According to hybrid DFT (HSE06), Ge1 La3 Si2 Zn3 (R32) has a calculated VBM–CBM gap of 0.00 eV.
According to hybrid DFT (HSE06), Cu3 K3 P2 (R3̄m) (P = 1 GPa) has a calculated VBM–CBM gap of 2.08 eV.